According to r2SCAN meta-GGA, trigonal ScHfCu<sub>2</sub>Ge<sub>2</sub> (P3m1, trigonal) has a permittivity at 633 nm (ε1) of 4.9 and a permittivity at 633 nm (ε2) of 29. At the r2SCAN meta-GGA level, Sc4OsHg3 (P4/mmm) shows a permittivity at 633 nm (ε1) of 4.7 and a permittivity at 633 nm (ε2) of 19. At the r2SCAN meta-GGA level, SrMnAl3 (Pm-3m) shows a permittivity at 633 nm (ε1) of 15 and a permittivity at 633 nm (ε2) of 13. At the r2SCAN meta-GGA level, monoclinic Pd<sub>8</sub>As<sub>2</sub>P (C2/m, monoclinic) shows a permittivity at 633 nm (ε1) of -3.1 and a permittivity at 633 nm (ε2) of 20.